According to DFT (PBEsol), Pd_6 cluster on the bare (0001) surface of θ-TaN with Ta as the outermost layer (minimum-energy configuration found, non-reacted with the surface) (remark: the same calculation in r2SCAN+rVV10 missed its lab check; a larger cell may hold a lower, longer shape) has a −E_form per atom of the adsorbed cluster, relative to isolated adatoms (positive = stable) of 0.06 eV, a detachment energy of one atom to an isolated adatom of 0.11 eV, a formation energy per atom with respect to bulk metal of -1.04 eV, an E_b = (E_slab + n E_atom − E_cluster/slab)/n of 5.48 eV, a fragmentation energy into adsorbed clusters of 4 and 2 atoms of 0.19 eV and a fragmentation energy into adsorbed clusters of 3 and 3 atoms of 0.15 eV.
At the r2SCAN+rVV10 level, a 3-atom Rh cluster on Ru(0001), with a quarter layer of O in hcp hollows (2×2) (lowest form found, unreacted with the surface) (remark: this method missed its lab check; rests on an intact structure that is metastable against reacting with the surface; the program warned about an electronic state; the slab's magnetism may be an artefact) shows a −E_form per atom of the adsorbed cluster, relative to isolated adatoms (positive = stable) of 0.54 eV and a detachment energy of one atom to an isolated adatom of 1.02 eV.
At the DFT (PBEsol) level, Au_6 cluster supported on a WSe2 monolayer (minimum-energy configuration found, non-reacted with the surface) (remark: the same calculation in r2SCAN+rVV10 missed its lab check) shows a −E_form per atom of the adsorbed cluster, relative to isolated adatoms (positive = stable) of 1.48 eV, a detachment energy of one atom to an isolated adatom of 2.43 eV, a formation energy per atom with respect to bulk metal of 1.24 eV, an E_b = (E_slab + n E_atom − E_cluster/slab)/n of 2.49 eV, a fragmentation energy into adsorbed clusters of 4 and 2 atoms of 1.93 eV and a fragmentation energy into adsorbed clusters of 3 and 3 atoms of 2.90 eV.
At the RPBE level, a 2-atom Cu cluster on bare ZrN(100) (lowest form found, unreacted with the surface) (remark: the same calculation in r2SCAN+rVV10 missed its lab check) shows a −E_form per atom of the adsorbed cluster, relative to isolated adatoms (positive = stable) of 0.10 eV, a detachment energy of one atom to an isolated adatom of 0.20 eV, a formation energy per atom with respect to bulk metal of 1.14 eV and an E_b = (E_slab + n E_atom − E_cluster/slab)/n of 1.90 eV.
At the DFT (PBEsol) level, a 6-atom Ta cluster on Ti(0001) (lowest form found, unreacted with the surface) (remark: the same calculation in r2SCAN+rVV10 missed its lab check; the program warned about an electronic state; the slab's magnetism may be an artefact) shows a −E_form per atom of the adsorbed cluster, relative to isolated adatoms (positive = stable) of 1.20 eV, a detachment energy of one atom to an isolated adatom of 1.41 eV, a formation energy per atom with respect to bulk metal of 0.87 eV, an E_b = (E_slab + n E_atom − E_cluster/slab)/n of 8.06 eV, a fragmentation energy into adsorbed clusters of 4 and 2 atoms of 1.63 eV and a fragmentation energy into adsorbed clusters of 3 and 3 atoms of 0.82 eV.
According to DFT (PBEsol), Ta(110)-supported Pd6 cluster (minimum-energy configuration found, non-reacted with the surface) (remark: the same calculation in r2SCAN+rVV10 missed its lab check) has a −E_form per atom of the adsorbed cluster, relative to isolated adatoms (positive = stable) of 0.03 eV, a detachment energy of one atom to an isolated adatom of -0.21 eV, a formation energy per atom with respect to bulk metal of -0.96 eV, an E_b = (E_slab + n E_atom − E_cluster/slab)/n of 5.40 eV, a fragmentation energy into adsorbed clusters of 4 and 2 atoms of -0.13 eV and a fragmentation energy into adsorbed clusters of 3 and 3 atoms of -0.11 eV.
According to rev-vdW-DF2, Al_3/H:Si(100)-(2×1), each dimer atom singly H-capped (putative ground state, reactive adsorption included) (remark: the same calculation in r2SCAN+rVV10 missed its lab check; it reacts with the surface, and a lower structure may well be missing) has a −E_form per atom of the adsorbed cluster, relative to isolated adatoms (positive = stable) of 1.08 eV, a formation energy per atom with respect to bulk metal of 1.06 eV and an E_b = (E_slab + n E_atom − E_cluster/slab)/n of 2.28 eV.
At the r2SCAN+rVV10 level, a 3-atom rhodium cluster supported on clean CoSi2(111) with Si-Co-Si trilayer termination (putative ground state, reactive adsorption included) (remark: this method missed its lab check; it reacts with the surface, and a lower structure may well be missing) shows a −E_form per atom of the adsorbed cluster, relative to isolated adatoms (positive = stable) of -0.78 eV, a formation energy per atom with respect to bulk metal of -0.10 eV and an E_b = (E_slab + n E_atom − E_cluster/slab)/n of 5.88 eV.
According to RPBE, Cu(100)-supported Sn3 cluster (minimum-energy configuration found, non-reacted with the surface) (remark: the same calculation in r2SCAN+rVV10 missed its lab check) has a −E_form per atom of the adsorbed cluster, relative to isolated adatoms (positive = stable) of 0.12 eV, a detachment energy of one atom to an isolated adatom of 0.22 eV and an E_b = (E_slab + n E_atom − E_cluster/slab)/n of 3.28 eV.
At the r2SCAN+rVV10 level, Cu_5 adsorbed on F-covered α-cristobalite SiO2(101) (4.9 F/nm²) (minimum-energy configuration found, non-reacted with the surface) (remark: this method missed its lab check) shows a −E_form per atom of the adsorbed cluster, relative to isolated adatoms (positive = stable) of 1.79 eV, a detachment energy of one atom to an isolated adatom of 2.21 eV, a formation energy per atom with respect to bulk metal of 2.12 eV, an E_b = (E_slab + n E_atom − E_cluster/slab)/n of 2.02 eV and a fragmentation energy into adsorbed clusters of 3 and 2 atoms of 2.41 eV.
According to rev-vdW-DF2, the α-Al2O3(0001)-supported Ru_4 cluster (bare support) (minimum-energy configuration found, non-reacted with the surface) (remark: the same calculation in r2SCAN+rVV10 missed its lab check; the flat form isn't level) has a −E_form per atom of the adsorbed cluster, relative to isolated adatoms (positive = stable) of 2.28 eV, a detachment energy of one atom to an isolated adatom of 3.56 eV, a formation energy per atom with respect to bulk metal of 2.84 eV, an E_b = (E_slab + n E_atom − E_cluster/slab)/n of 4.32 eV and a fragmentation energy into adsorbed clusters of 2 and 2 atoms of 3.19 eV.
According to RPBE, a cluster of 5 Cu atoms on the bare TiN(100) surface (minimum-energy configuration found, non-reacted with the surface) (remark: the same calculation in r2SCAN+rVV10 missed its lab check) has a −E_form per atom of the adsorbed cluster, relative to isolated adatoms (positive = stable) of 0.77 eV, a detachment energy of one atom to an isolated adatom of 1.24 eV, a formation energy per atom with respect to bulk metal of 0.97 eV, an E_b = (E_slab + n E_atom − E_cluster/slab)/n of 2.06 eV and a fragmentation energy into adsorbed clusters of 3 and 2 atoms of 1.56 eV.
At the r2SCAN+rVV10 level, the clean m-HfO2(-111) surface with an adsorbed Ru_4 cluster (minimum-energy configuration found, non-reacted with the surface) (remark: this method missed its lab check; rests on an intact structure that is metastable against reacting with the surface) shows a −E_form per atom of the adsorbed cluster, relative to isolated adatoms (positive = stable) of 1.51 eV and a detachment energy of one atom to an isolated adatom of 2.37 eV.
According to r2SCAN+rVV10, a 5-atom nickel cluster on the bare (001) face of β-Mo2N (minimum-energy configuration found, non-reacted with the surface) (remark: this method missed its lab check; the slab's magnetism may be an artefact; the flat form isn't level) has a −E_form per atom of the adsorbed cluster, relative to isolated adatoms (positive = stable) of 0.18 eV, a detachment energy of one atom to an isolated adatom of 0.07 eV, a formation energy per atom with respect to bulk metal of 0.62 eV and an E_b = (E_slab + n E_atom − E_cluster/slab)/n of 4.23 eV.
At the rev-vdW-DF2 level, a 4-atom Ni cluster on monolayer WS2 (lowest form found, unreacted with the surface) (remark: the same calculation in r2SCAN+rVV10 missed its lab check) shows a −E_form per atom of the adsorbed cluster, relative to isolated adatoms (positive = stable) of 0.12 eV, a detachment energy of one atom to an isolated adatom of 0.17 eV, a formation energy per atom with respect to bulk metal of 1.59 eV and a fragmentation energy into adsorbed clusters of 2 and 2 atoms of 0.31 eV.
At the RPBE level, Co(0001)-supported Ru2 cluster (minimum-energy configuration found, non-reacted with the surface) (remark: the same calculation in r2SCAN+rVV10 missed its lab check) shows a −E_form per atom of the adsorbed cluster, relative to isolated adatoms (positive = stable) of 0.16 eV, a detachment energy of one atom to an isolated adatom of 0.33 eV, a formation energy per atom with respect to bulk metal of 1.63 eV and an E_b = (E_slab + n E_atom − E_cluster/slab)/n of 4.35 eV.